| compound | symmetry | case | functional | result |
|---|---|---|---|---|
| Bi$_2$FeO$_6$ | No. 136 | (101) surface, O termination above BiO and BiO and, on the other side, O termination above FeO | DFT-r2SCAN | γ$_{avg}$ 0.72 J m-2; azimuthally averaged mean surface stress (tensile > 0) 0.1 N/m |
| Al$_5$Ca$_2$Cu$_5$ | No. 47 | (001) surface, CaCu termination above Cu and, on the other side, Cu termination above 2 Al | DFT-r2SCAN | γ$_{avg}$ 1.28 J m-2; azimuthally averaged mean surface stress (tensile > 0) 0.8 N/m |
| Mo2Si | I4/mcm | (110) surface, ending in 2 Mo over Mo and, on the other side, ending in Mo over 2 Si | DFT-r2SCAN | γ$_{avg}$ 2.83 J m-2; azimuthally averaged mean surface stress (tensile > 0) 0.2 N/m |
| FeS$_6$Ta$_3$ | No. 182 | (10-11) surface, S termination above Ta, S, S, Ta, S, S, Ta, S and Fe and, on the other side, S termination above Ta, S, S, Ta, S and Fe | DFT-r2SCAN | γ$_{avg}$ 1.38 J m-2; azimuthally averaged mean surface stress (tensile > 0) 0.3 N/m |
| CuO$_2$Se$_2$Sr$_2$Zn | No. 156 | (0001) surface, Cu termination above Se and, on the other side, O termination above Sr and Se | DFT-r2SCAN | γ$_{avg}$ 0.83 J m-2; azimuthally averaged mean surface stress (tensile > 0) -0.1 N/m |
| Co$_2$Sc | No. 227 | (100) surface, Sc termination above 2 Co and, on the other side, 2 Co termination above Sc | DFT-r2SCAN | γ$_{avg}$ 2.19 J m-2; azimuthally averaged mean surface stress (tensile > 0) 2.2 N/m |
| Al$_7$O$_{16}$Sr$_6$ | No. 220 | (110) surface, half a plane of O termination above Sr, AlO, SrO$_2$, O, Al, Al$_2$O$_4$, Al, O, SrO$_2$, AlO, Sr, 2 O, Sr$_2$Al, 2 O, Sr, AlO, SrO$_2$, O, Al, Al$_2$O$_4$, Al, O, SrO$_2$, AlO, Sr, 2 O and Sr$_2$Al and, on the other side, half a plane of O termination above Sr$_2$Al, 2 O, Sr, AlO, SrO$_2$, O, Al, Al$_2$O$_4$, Al, O, SrO$_2$, AlO, Sr, 2 O, Sr$_2$Al, 2 O and Sr | DFT-r2SCAN | γ$_{avg}$ 1.18 J m-2; azimuthally averaged mean surface stress (tensile > 0) 0.6 N/m |
| YRh3O6 | Cmmm | (001) surface, ending in YRhO4 over Rh2O2 and, on the other side, ending in Rh2O2 over YRhO4 | DFT-r2SCAN | γ$_{avg}$ 1.54 J m-2; azimuthally averaged mean surface stress (tensile > 0) 0.1 N/m |
| Sc6Ru7Al16 | Fm-3m | (100) surface, ending in 4 Al over Sc and, on the other side, ending in 4 Al over Sc4Ru3 | DFT-r2SCAN | γ$_{avg}$ 1.91 J m-2; azimuthally averaged mean surface stress (tensile > 0) 1.2 N/m |
| LaMgZn$_2$ | No. 225 | (111) surface, Mg termination above Zn and, on the other side, Zn termination above La | DFT-r2SCAN | γ$_{avg}$ 1.09 J m-2; azimuthally averaged mean surface stress (tensile > 0) 0.5 N/m |
| YRh3B2 | P6/mmm | (10-10) surface, ending in YRh over B and, on the other side, ending in B over 2 Rh | DFT-r2SCAN | γ$_{avg}$ 2.14 J m-2; azimuthally averaged mean surface stress (tensile > 0) 0.8 N/m |
| AsYZr | No. 139 | (101) surface, Y termination above Zr and, on the other side, As termination above Zr | DFT-r2SCAN | γ$_{avg}$ 1.42 J m-2; azimuthally averaged mean surface stress (tensile > 0) 1.9 N/m |
| Co$_{12}$Hf$_2$P$_7$ | No. 174 | (0001) surface, HfCo$_6$P$_4$ termination above HfCo$_6$P$_3$ and, on the other side, HfCo$_6$P$_3$ termination above HfCo$_6$P$_4$ | DFT-r2SCAN | γ$_{avg}$ 2.41 J m-2; azimuthally averaged mean surface stress (tensile > 0) 2.0 N/m |
| LaO$_4$P | No. 180 | (21-30) surface, O (out of LaPO$_6$) termination above O, half a plane of La$_2$P$_2$O$_2$, O, LaPO$_5$ (out of LaPO$_6$) and O | DFT-r2SCAN | γ$_{avg}$ 0.65 J m-2; occupied surface-state energy relative to the VBM 0.43 eV; surface LUMO depth below the bulk conduction band minimum 0.37 eV; azimuthally averaged mean surface stress (tensile > 0) 1.2 N/m |
| orthorhombic GeSr$_2$ | No. 62 | (101) surface, Sr termination above Ge and, on the other side, Sr termination above SrGe | DFT-r2SCAN | γ$_{avg}$ 0.73 J m-2; azimuthally averaged mean surface stress (tensile > 0) 0.5 N/m |
| Heusler Co2ZrSn | Fm-3m | (111) surface, ending in Zr over Co and, on the other side, ending in Co over Sn | DFT-r2SCAN | γ$_{avg}$ 2.20 J m-2; azimuthally averaged mean surface stress (tensile > 0) 1.3 N/m |
| ZrAl3-type Pd3In | I4/mmm | (001) surface, ending in 2 Pd over PdIn and, on the other side, ending in PdIn over 2 Pd | DFT-r2SCAN | γ$_{avg}$ 1.59 J m-2; azimuthally averaged mean surface stress (tensile > 0) 2.4 N/m |
| Ba$_3$O$_7$Sc$_2$ | No. 139 | (101) surface, Ba termination above O, Ba and O and, on the other side, O termination above Ba and O | DFT-r2SCAN | γ$_{avg}$ 0.86 J m-2; azimuthally averaged mean surface stress (tensile > 0) 0.6 N/m |
| La3Pd2CuIn3 | P-62m | (0001) surface, ending in La3Cu over Pd2In3 and, on the other side, ending in Pd2In3 over La3Cu | DFT-r2SCAN | γ$_{avg}$ 1.23 J m-2; azimuthally averaged mean surface stress (tensile > 0) 0.5 N/m |
| In$_2$Ir$_2$PdSnY$_3$ | No. 38 | (011) surface, Sn termination above Ir and, on the other side, YPdIn termination above In | DFT-r2SCAN | γ$_{avg}$ 1.31 J m-2; azimuthally averaged mean surface stress (tensile > 0) 1.1 N/m |
| Al$_{13}$Mn$_4$Si$_4$ | No. 216 | (110) surface, MnAl$_4$ termination above Si and, on the other side, Mn$_2$Al$_5$Si$_2$ termination above MnAl$_4$ | DFT-r2SCAN | γ$_{avg}$ 1.39 J m-2; azimuthally averaged mean surface stress (tensile > 0) 1.1 N/m |
| BaRu2Ge2 | Fddd | (001) surface, ending in 2 Ru over BaGe2 and, on the other side, ending in BaGe2 over 2 Ru | DFT-r2SCAN | γ$_{avg}$ 1.81 J m-2; azimuthally averaged mean surface stress (tensile > 0) 1.2 N/m |
| MoNb$_{15}$O$_{41}$ | No. 5 | (001) surface, O termination above O and Nb and, on the other side, O termination above Nb and O | DFT-r2SCAN | γ$_{avg}$ 1.00 J m-2; azimuthally averaged mean surface stress (tensile > 0) 0.4 N/m |
| AlFe$_2$Si | No. 221 | (100) surface, Al$_3$Si termination above 4 Fe and, on the other side, 4 Fe termination above AlSi$_3$ | DFT-r2SCAN | γ$_{avg}$ 2.24 J m-2; azimuthally averaged mean surface stress (tensile > 0) 1.5 N/m |
| In$_7$Se$_{10}$ | No. 155 | (11-20) surface, 2 Se termination above 2 In and, on the other side, Se termination above 2 Se | r2SCAN+rVV10 | γ$_{avg}$ 0.34 J m-2; occupied surface-state energy relative to the VBM 0.23 eV; azimuthally averaged mean surface stress (tensile > 0) -0.1 N/m |
| Al$_2$CrFe$_3$ | No. 65 | (021) surface, half a plane of Fe termination above Cr and, on the other side, half a plane of Fe termination above Al and Fe | DFT-r2SCAN | γ$_{avg}$ 2.37 J m-2; azimuthally averaged mean surface stress (tensile > 0) 1.0 N/m |
| CTi$_2$ | No. 227 | (111) surface, C termination above 4 Ti and, on the other side, 4 Ti termination above 3 C | DFT-r2SCAN | γ$_{avg}$ 2.73 J m-2; azimuthally averaged mean surface stress (tensile > 0) 0.9 N/m |
| BBaFO$_3$Zn | No. 174 | (11-22) surface, O termination above O and BaZnBF and, on the other side, O termination above BaZnBF | DFT-r2SCAN | γ$_{avg}$ 0.83 J m-2; occupied surface-state energy relative to the VBM 0.39 eV; surface LUMO depth below the bulk conduction band minimum 0.15 eV; azimuthally averaged mean surface stress (tensile > 0) 0.0 N/m |
| CrRh$_2$Sn | No. 139 | (101) surface, Cr termination above Rh and, on the other side, Rh termination above Sn | DFT-r2SCAN | γ$_{avg}$ 2.04 J m-2; azimuthally averaged mean surface stress (tensile > 0) 1.4 N/m |
| Cr3RhN | Pm-3m | (111) surface, ending in Cr3Rh over N and, on the other side, ending in N over Cr3Rh | DFT-r2SCAN | γ$_{avg}$ 2.20 J m-2; azimuthally averaged mean surface stress (tensile > 0) 1.3 N/m |
| Pt$_3$Zr$_5$ | No. 193 | (10-10) surface, ZrPt termination above Zr and, on the other side, Zr termination above Zr and Pt | DFT-r2SCAN | γ$_{avg}$ 1.83 J m-2; azimuthally averaged mean surface stress (tensile > 0) 1.2 N/m |
| Cu3VTeS3 | R3m | (10-11) surface, ending in half a plane of Cu over 2 S and, on the other side, ending in half a plane of Cu over Te | DFT-r2SCAN | γ$_{avg}$ 0.52 J m-2; surface LUMO depth below the bulk conduction band minimum 0.32 eV; azimuthally averaged mean surface stress (tensile > 0) 0.1 N/m |